| Crystal | Symmetry | Case | Theory | Remark | Result |
|---|---|---|---|---|---|
| α-cristobalite SiO2(101) with 4.9 single silanols per nm² | - | band of the Si-O stretch of OH bonded to Hf and Si (one mode per cell) at the reacting site after the step O-H* + HfBr4 → O-HfBr3* + HBr, 1.6 nm² cell | r2SCAN+rVV10 | not checked against measurements; the product may have lower forms; less sure, as it couples to atoms that were held | integrated IR absorption intensity per cell, polarised along the surface normal 35 km/mol |
| solid Hf(C6H6NO)2(OtBu)2 (C6H6NO has SMILES [O-]Cc1ccccn1) | - | molecular crystal, space group P21/c, 8 formula units per primitive cell, hypothetical packing copied from the Ti analogue | rev-vdW-DF2 | - | mass density 1.623 g cm⁻³; unique-axis length 17.953 Å |
| the reaction H2O* + O* → 2 OH* on Ni-terminated δ-Ni2Si(100) (axes b < a < c) precovered with 15.3 Si per nm² | - | 1.05 nm² cell | rev-vdW-DF2 | - | d_TS(O-H), breaking bond 1.21 Å; d(H–O) at the transition state for the incipient bond 1.22 Å; imaginary frequency of the transition state (magnitude, rigid slab) 463 1/cm; total net Bader charge of the adsorbed species in the TS geometry -1.68 e; zero-point energy contribution to the forward activation barrier -0.08 eV |
| dissociation of adsorbed SiHCl2 into adsorbed SiCl2 and H on Ni/Si-terminated NiSi(010) (b < a < c setting) | - | - | harmonic transition-state theory on optB88-vdW//rev-vdW-DF2 | the same calculation in rev-vdW-DF2 missed its lab check on barriers | decadic logarithm of the forward rate coefficient in s⁻¹ at 200 °C 9.0; decadic logarithm of the forward rate coefficient in s⁻¹ at 300 °C 9.8; decadic logarithm of the forward rate coefficient in s⁻¹ at 400 °C 10.4; log10 of the reverse rate constant in s⁻¹ at 300 °C, per site at unit coverages 4.2 |
| reactant adduct of the vapor-phase abstraction step Al(C2H5)3 + Cl → Al(C2H4)(C2H5)2 + HCl | - | S = 1/2 | r2SCAN-D4//ωB97X-D3(BJ) | not checked against measurements | enthalpy change from the free reactants at 298 K -266.0 kJ mol⁻¹ |
| bilayer of GaSe-type GaInS2 (S-In-Ga-S from the bottom) on SnSe2 in AbC CaaC stacking | - | stacking listed bottom to top, anions in uppercase, layers strained to a common in-plane lattice constant | optB86b-vdW | not checked against measurements; sensitive to the choice of valence shells | energy relative to AbC AbbA stacking 80.05 meV per unit cell; vdW gap d_vdW (atomic plane to atomic plane) 3.696 Å |
| wurtzite AlN | P63mc | N vacancy complexed with Si incorporated on the Al sublattice, net magnetization 1 μB (q = +1), 0 μB (q = 0) | HSE06 | - | configuration coordinate displacement ΔQ for the +1/0 transition 1.57 amu^½ Å; largest shift in atomic position between the relaxed +1 and 0 charge states 0.14 Å |
| reaction MoO2(acac)2* → MoO2(CH3C(O)CC(CH3)O)(acac)* + H* on Mo(110) precovered with 3.4 C2H5 per nm² | - | 1.75 nm² cell, acac: acetylacetonate | harmonic transition-state theory on rev-vdW-DF2 | this method missed its lab check on clean surfaces' barriers; may be too fast, as any rise to the separated fragments isn't counted | decadic logarithm of the forward rate coefficient in s⁻¹ at 200 °C 7.5; decadic logarithm of the forward rate coefficient in s⁻¹ at 300 °C 8.5; decadic logarithm of the forward rate coefficient in s⁻¹ at 400 °C 9.3; decadic logarithm of the reactive sticking coefficient at 300 °C in the absence of blocking by the layer 0.0 |
| single adsorbed titanium atom on (111)-oriented aluminum strained 1.5% in biaxial tension | - | - | r2SCAN+rVV10 | - | nearest-neighbour distance to Al at the preferred adsorption site 2.60 Å; adsorption height at the most stable site, measured from the clean surface's topmost atom 1.95 Å; Bader charge at the most stable site 0.45 e; absolute Hirshfeld spin moment of the adatom at its most stable site 2.03 μ_B |
| interstitial hydrogen in amorphous indium tin oxide (In:Sn = 9:1) | - | per-site values, averaged | HSE06 (relaxed in HSE06) + transition-state theory with r2SCAN prefactors | a learned potential made the glass; not checked against measurements | log10 of the proton hop rate (s⁻¹) to another O, lowest-barrier hop, charge state +1, 100 °C 6.1; log10 of the proton hop rate (s⁻¹) to another O, lowest-barrier hop, charge state +1, 250 °C 8.0; log10 of the proton hop rate (s⁻¹) to another O, lowest-barrier hop, charge state +1, 400 °C 9.2 |
| gas-phase ligand exchange SiH2Cl2 + Si(CH3)3(N(CH3)2) → SiHCl2N(CH3)2 + SiH(CH3)3 | - | - | PW6B95-D3(BJ)//ωB97X-D3(BJ) | not checked against measurements | ΔH of reaction at 298 K -22.3 kJ mol⁻¹ |
| Pd ad-cluster of 6 atoms on Rh(111) | - | most favorable stacked or standing-up configuration | PBEsol | - | minimum Pd–Pd distance within the cluster 2.57 Å; closest contact with a surface Rh atom 2.51 Å; net atomic charge summed over the cluster, Bader method -0.25 e; net Hirshfeld spin moment of the cluster 0.0 μ_B; adhesion energy relative to the free cluster frozen in its supported geometry (positive = bound) 12.20 eV |
| amorphous InGaZnO4 with 6.9 OH per nm² | - | band of the bend of OH bonded to Ga and In (the lower in wavenumber of 2 such; one mode per cell) at the reacting site after the step O-H* + TiCl4 → O-TiCl3* + HCl, 1.2 nm² cell | r2SCAN+rVV10 | not checked against measurements; one small patch, and a learned potential made the glass; the product may have lower forms | integrated IR absorption intensity per cell, polarised along the surface normal 1.8 km/mol |
| gas-phase protolysis InCp + CH3C(O)OH → In(CH3C(O)O) + CpH | - | - | ωB97X-D3(BJ) | - | d(In-C) for the reacting bond of reactant 1 2.59 Å; Mayer bond order (MBO) of the reactive In–C bond in the first reactant 1.35; In partial charge in the first reactant (Hirshfeld scheme) 0.23 e; d(H–O) of the reacting bond in the second reactant 0.97 Å; MBO(H–O) for the reacting bond in the second reactant 0.95 |
| amorphous Ga2O3 | - | O atom (bonded to 3 Ga; 3.89 Å from the defect) at interstitial H (charge -1; as H on metal; nearest metals Ga at 1.7 Å, Ga at 1.9 Å, Ga at 2.8 Å, Ga at 3.2 Å and Ga at 3.3 Å) | LAK on r2SCAN geometries | such values missed their lab check; a learned potential made the glass; usually not the lowest form at this charge | C_Q(¹⁷O) 4.01 MHz |
| reaction Cu(hfac)2* + H* → Cu(hfac)* + Hhfac* on Al/Cu-terminated η2-CuAl(001) (axes b < c < a) | - | Hhfac: hexafluoroacetylacetone (enol), hfac: hexafluoroacetylacetonate | rev-vdW-DF2 | this method missed its lab check | activation barrier with respect to the separately adsorbed reactants 1.58 eV |
| ZnO | P63mc | Zn-site Hg at a c-type TSD, b = [0001], line direction [0001], lowest-energy core found, one defect every 10.4 Å along the line | dielectric-dependent r2SCAN hybrid on r2SCAN geometries | the same calculation in r2SCAN missed its lab check in Si | defect–dislocation binding energy for q = 0, positive for attraction 1.30 eV |
| a C dangling bond (backed by three Si) with added Br near the interface of SiO2 on the polar faces of 4H-SiC | - | 0.9 Å into the 4H-SiC from interface 2, the C face, (000-1), of 4H-SiC against SiO2 | HISS | one site in one model; the site was built around H, so may be tight; a lower structure may be missing; its depth differs with its charge; not checked against measurements | energy released on binding a free Br atom, with the defect in charge state +1 both before and after 1.51 eV; energy released on binding a free Br atom, with the defect in charge state 0 both before and after 1.40 eV; binding energy of Br relative to the gas-phase atom (Fermi energy at the valence-band maximum of 4H-SiC, positive if favourable) 1.42 eV; Br binding energy E_b (free-atom reference, positive if bound, E_F at 4H-SiC midgap) 1.40 eV; Br removal energy referenced to the free atom at E_F = E_v + E_g of 4H-SiC (positive if bound) -0.01 eV |
| amorphous indium gallium zinc oxide with an atomic ratio of In:Ga:Zn = 1:4:1 | - | O atom (bonded to 1 In, 1 Ga and 1 Zn at 1.79 to 2.09 Å), undefected host, quenched structure no. 7 | r2SCAN with semicore states | such values missed their lab check; a learned potential made the glass | C_Q(¹⁷O) -4.94 MHz |
| borosilicate glass (BSG) with 4 B atoms per 15 Si atoms (Si30B8O72 cell) | - | reaction Si-O + NH3 → Si-NH2 + H-O of one molecule with one Si-O bond, min. found across such bonds | rev-vdW-DF2 on r2SCAN+rVV10 geometries | the same calculation in r2SCAN+rVV10 missed its lab check on reaction energies; the glass is a bond-switching model | product-state energy with the free molecule plus empty glass as the zero of energy (negative = more stable) -0.20 eV |
| TiSi2(001) (Strukturbericht C54, clean surface) | - | surface Ti atom (bonded to 8 Si, and to Cl and Mo of the adsorbate; 0.1 Å above the adsorbate-free surface's top heavy atom) beside reacted MoOCl4 (split into Cl2Mo (on Si and Ti), O (on Si and Ti) and 2 × Cl (on Ti)), adsorbed at an areal density of 0.64/nm² | r2SCAN+rVV10 | the thin slab distorts; the surface is metastable, as it has a lower form; other products may be lower | minimum bond distance r_min(Ti–Si) 2.61 Å; max. Ti-Si bond distance 2.90 Å; bond length between surface Ti and adsorbate Cl 2.46 Å; bond length between surface Ti and adsorbate Mo 3.05 Å |
| wurtzite GaN | P63mc | Be interstitial defect complexed with B incorporated on the Ga sublattice, most stable geometry for each charge state | HSE06 | not checked against measurements | change in defect formation energy at -1.5% volumetric strain under hydrostatic deformation, charge state +2, Fermi level at the VBM -38 meV; change in defect formation energy at +1.5% volumetric strain under hydrostatic deformation, charge state +2, Fermi level at the VBM 32 meV; strain-induced shift in formation energy under -2% in-plane biaxial strain on (001), q = +2, E_F = E_VBM 105 meV; strain-induced shift in formation energy under +2% in-plane biaxial strain on (001), q = +2, E_F = E_VBM 141 meV; formation enthalpy change of the defect in charge state +2 with uniaxial loading along [100] to -1% strain, preferred orientation, Fermi energy at the valence-band edge 38 meV; formation enthalpy change of the defect in charge state +2 with uniaxial loading along [100] to +1% strain, preferred orientation, Fermi energy at the valence-band edge 22 meV |
| h-BN | P63/mmc | B on N's site next to N on B's site, at the measured lattice, charge -1, spin 1/2, about C1 symmetry, nucleus: B with 2 N at 1.44 to 1.49 Å and 1 B at 1.60 Å, with the most spin | HSE06 | this charge is never the stable one | ¹¹B nuclear quadrupole coupling eQV_zz/h 2.74 MHz; asymmetry parameter of the electric-field-gradient (EFG) tensor 0.79; site spin magnetisation (Voronoi-cell integration) 0.294 electrons; spin-up minus spin-down s occupation in the atom's PAW sphere 0.007 electrons; l = 1 component of the spin population in the atom's PAW sphere 0.140 electrons |
| amorphous indium gallium zinc oxide with an atomic ratio of In:Ga:Zn = 2:1:1 | - | In atom (bonded to 5 O; 2.79 Å from the defect) at an O vacancy holding two H (charge +2; as one H on metal and a hydroxyl; the missing O was bonded to 1 In, 2 Ga and 1 Zn; nearest metals Ga at 1.7 Å, Zn at 2.0 Å, In at 2.2 Å, Ga at 2.9 Å and In at 3.8 Å) | HSE06 on r2SCAN geometries | such values missed their lab check, which had only other elements; a learned potential made the glass | C_Q(¹¹⁵In) -114 MHz |